First-principles data

MoTa$_{3}$W$_{3}$ (11$\bar{2}$0) surface (R3m, rhombohedral), thickness t = 4.5 Å
functional: DFT-PBEsol
density of electronic states g(E) within roughly 0.2 eV on either side of the Fermi level: 1.097 states/eV per atom

orthorhombic N$_{2}$SiZn (Pna2$_{1}$, orthorhombic), vanadium dopant on a Si site, 1-in-8 replacement
functional: r²SCAN+rVV10
total magnetic moment per cell: 1 μB
largest local spin magnetic moment μ$_{spin}$: 0.814 μB

InAlCl6 (C2), sheet, 1 layer
functional: PBEsol+D3
CBM depth below vacuum: 3.82 eV

GeP$_{2}$Zr$_{4}$ (P2$_{1}$/m, monoclinic), neutral H interstitial defect (H$_{\mathrm{i}}$), simulation box of 28 atoms
functional: HSE12s
density of electronic states g(E) within roughly 0.4 eV on either side of the Fermi level: 0.365 states/eV per atom

Sn$_{3}$Zr$_{5}$ (P6$_{3}$/mcm, hexagonal), Al dopant on a Sn site (Al$_{\mathrm{Sn}}$), 1-in-12 replacement
functional: DFT-PBEsol
density of electronic states g(E) within roughly 0.4 eV on either side of the Fermi level: 0.630 states/eV per atom

BNi$_{2}$ (Fm$\bar{3}$m, cubic), neutral B vacancy (V$_{\mathrm{B}}$), simulation box of 24 atoms
functional: DFT (r2SCAN)
density of electronic states g(E) within roughly 0.4 eV on either side of the Fermi level: 0.537 states/eV per atom

Ir$_{2}$La$_{2}$P$_{3}$Pt$_{2}$ (I$\bar{4}$m2, tetragonal), Se dopant on a P site (Se$_{\mathrm{P}}$) (5-fold site), 1-in-12 replacement
functional: optPBE-vdW
density of electronic states g(E) within roughly 0.4 eV on either side of the Fermi level: 0.384 states/eV per atom

six-layer hexagonal BaO$_{3}$Ru
functional: DFT-PBEsol
density of electronic states g(E) within roughly 0.4 eV on either side of the Fermi level: 0.647 states/eV per atom

Sr2YCu3O6 (P4/mmm)
functional: DFT-PBEsol
min. optical phonon freq. at Γ (imag. as negative): 57.57 cm⁻¹

AlGa$_{3}$In$_{4}$P$_{8}$ (Cm, monoclinic)
functional: hybrid DFT (HSE06)
computed largest gap near E$_{F}$: 1.729 eV
computed E$_{LUMO}$ − E$_{HOMO}$: 1.729 eV

pyroxene-type BiGaO$_{3}$ (001) surface, thickness t = 9.9 Å
functional: DFT (r2SCAN)
CBM depth below vacuum: 2.42 eV

MgPb$_{4}$S$_{5}$ (C2/m, monoclinic), Au dopant on a Pb site (Au$_{\mathrm{Pb}}$) (site 1 of 2), 1-in-12 replacement
functional: DFT (r2SCAN)
computed largest gap near E$_{F}$: 0.958 eV
computed E$_{LUMO}$ − E$_{HOMO}$: 0.000 eV